DFT results

Within ωB97M-V/SMD//B3LYP-D4, the first transition state in the aqueous cleavage of the Si-P bond of SiH2(OH)-PH2 (a cluster model of phosphorus-doped silicon) by NH2O⁻ (3 further explicit waters, etchant at 1 mol/L, associative path; at this point: Si-O forms) is found to have a Si–P(leaving group) Wiberg bond index of 0.92, a net atomic charge of the silicon centre from intrinsic atomic orbitals of 1.01 e, an IAO partial charge of the leaving phosphorus atom of -0.20 e and a forming-bond Si–O Wiberg index of 0.13.